First-principles data

| formula | space group | functional | volume [Å³/atom] |
|---|---|---|---|
| Cd<sub>3</sub>Zn<sub>2</sub>STe<sub>4</sub> | R3m | PBEsol | 29.6 |